Mo (Fm-3m) | PW91 (remark: doubtful: the cell is unstable against strain in DFT) | C11: 113.3 GPa | C12: 309.0 GPa | C44: -21.14 GPa
rock-salt hafnium(III) nitride (Fm-3m), at the lattice parameters of ScN | DFT-PBEsol (remark: doubtful) | C11: 688.0 GPa | Poisson's ratio (Voigt–Reuss–Hill average): 0.263 | polycrystalline longitudinal elastic wave velocity v_l: 6.157 km/s [lab value: unstrained HfN (cubic, Fm-3m): Poisson's ratio 0.25; unstrained HfN (rock salt, Fm-3m): C11 679 GPa]
SnZn3O4 (P3m1) | MACE-MPA-0 (machine-learned potential) | C11: 139.1 GPa | C12: 74.85 GPa | C13: 50.02 GPa | C33: 152.3 GPa | C44: -27.11 GPa
cubic titanium(II) hydride | DFT-PBEsol (remark: doubtful: the cell is unstable against strain in DFT) | C11: 127.5 GPa | C12: 163.5 GPa | C44: -15.25 GPa
Zn2Si2C3 (R3m) | SevenNet-l3i5 (machine-learned potential) | C11: 253.3 GPa | C12: 173.5 GPa | C13: 117.3 GPa | C33: 195.2 GPa | C44: -85.73 GPa
LiMg (P4/mmm), at the lattice parameters of LiBi | PET-OMAD-S (machine-learned potential) | C11: 32.18 GPa | C12: 3.49 GPa | C13: 13.48 GPa | C33: 8.62 GPa | C44: 22.42 GPa
YGa6 (Pm-3m) | DFT-PBEsol (remark: doubtful: the cell is unstable against strain in DFT) | C11: 101.1 GPa | C12: 13.21 GPa | C44: -22.05 GPa
HfSi4C5 (P3m1) | PET-OMAD-S (machine-learned potential) | C11: 380.5 GPa | C12: 107.4 GPa | C13: 76.04 GPa | C33: 435.8 GPa | C44: -160.3 GPa